First-principles data

Calculations on YSc3C2S2 (#156) with HSE (remark: doubtful) yield a calculated band gap of 0.42 eV.
With BEEF-vdW, we obtain for La4Pt2Cu3Ag3 (#42) (remark: doubtful: it relaxed to a cell whose proportions differ from the given one's by over 8%) a density of states within about 0.4 eV of the Fermi level of 0.713 states/eV per atom and an energy of mixing from La2PtCu3 and La2PtAg3 in the Pmm2 structure of 16.40 meV/atom.
Calculations on K2ZnGeCl6 (#146) with PET-OMAD-S (machine-learned potential) (remark: without LO-TO splitting) yield a top optical phonon of 342 cm-1.
Calculations on BaNi2Cu3 (P6/mmm) with r²SCAN yield a density of states within about 0.2 eV of the Fermi level of 0.418 states/eV per atom, a Drude plasma energy (mean over directions) of 4.083 eV, a Drude plasma energy (in the basal plane) of 3.958 eV, a Drude plasma energy (along c) of 4.321 eV, a resistivity times mean free path, ρλ (mean over directions) of 16.34 10⁻¹⁶ Ω m² and a resistivity times mean free path, ρλ (in the basal plane) of 16.72 10⁻¹⁶ Ω m².
Calculations on Na2AsPS4 (#1) (+2% uniaxial deformation along [001], cell otherwise fixed) with GGA-PBEsol yield an energy relative to the unstrained cell of 0.735 meV/atom and a uniaxial stress, positive in tension of 0.509 GPa.
Calculations on GaAl2BAs4 (#156) with r²SCAN (remark: without LO-TO splitting) yield a top optical phonon of 623 cm-1.
Calculations on Ti7Ge (#200) with PET-OMat-S (machine-learned potential) yield a lowest optical phonon at the zone centre (negative if imaginary) of 78.42 cm⁻¹.
Calculations on ordered Na0.5Li0.5S (#187) with SevenNet-l3i5 (machine-learned potential) yield an elastic constant C11 of 38.99 GPa, an elastic constant C12 of 36.44 GPa, an elastic constant C13 of 1.19 GPa, an elastic constant C33 of 101.9 GPa and an elastic constant C44 of -6.10 GPa.